Computed values

formula, symmetry, system, method, result, observed
NdHfAl2, "P-3m1, #164", -, r²SCAN, density 7.17 g/cm³; energy above competing phases 44 meV/atom; states at Fermi level 0.59 per eV per atom, -
AgRuTaO5, "Pc, #7", -, r²SCAN, density 8.24 g/cm³; energy above competing phases 42 meV/atom; cohesive energy 5.72 eV/atom, -
LaAl3O6, "Cmc2_1, #36", -, r2SCAN+rVV10, density 4.45 g/cm³; cohesive energy 6.64 eV/atom, -
ScW2N5, R32, -, r²SCAN, density 6.19 g/cm³; energy above competing phases 254 meV/atom; cohesive energy 6.13 eV/atom, -
Nb4Si, Cmcm, -, r²SCAN, density 7.59 g/cm³; energy above competing phases 120 meV/atom; cohesive energy 6.35 eV/atom; states at Fermi level 0.85 per eV per atom, Nb4Si (phase not stated): density 8.01 g/cm³ (pycnometric)
NiAs-type titanium monoarsenide, -, -, r²SCAN, density 5.78 g/cm³; cohesive energy 4.83 eV/atom; states at Fermi level 0.799 per eV per atom, -
Co3H2, "P-31c, #163", -, r²SCAN, density 8.29 g/cm³; energy above competing phases 78 meV/atom; cohesive energy 3.69 eV/atom; states at Fermi level 0.48 per eV per atom, -
ZrNO4, "P-1, #2", -, r2SCAN+rVV10, density 3.89 g/cm³; energy above competing phases 58 meV/atom; cohesive energy 5.66 eV/atom, -
BaRh2Ge2As4, P-1, -, r²SCAN, density 6.77 g/cm³; energy above competing phases 299 meV/atom; cohesive energy 3.93 eV/atom; states at Fermi level 0.24 per eV per atom, -
Mo2As3, "C2/m, #12", spin polarization neglected, r2SCAN+rVV10, density 7.49 g/cm³; cohesive energy 4.38 eV/atom; states at Fermi level 0.277 per eV per atom, -
Zn3AlSb3, "Pmn2_1, #31", -, r2SCAN+rVV10, density 5.47 g/cm³; energy above competing phases 58 meV/atom; cohesive energy 2.50 eV/atom; states at Fermi level 0.09 per eV per atom, -
ScTiIr2, "Fm-3m, #225", -, r²SCAN, density 12.57 g/cm³; cohesive energy 6.69 eV/atom; states at Fermi level 0.662 per eV per atom, -
Cr2SiOSe4, C2/m, -, r2SCAN+rVV10, density 4.50 g/cm³; energy above competing phases 67 meV/atom; cohesive energy 4.37 eV/atom, -
La2Cu2O5, "Pbam, #55", -, r2SCAN+U, density 7.17 g/cm³; energy above competing phases 18 meV/atom, -
La3ScGe3, "P-62m, #189", -, r²SCAN, density 5.92 g/cm³; energy above competing phases 266 meV/atom; cohesive energy 4.63 eV/atom; states at Fermi level 0.39 per eV per atom, -
ZnMn2MoO6, "R3, #146", -, r2SCAN+U+rVV10, density 5.50 g/cm³; energy above competing phases 77 meV/atom, -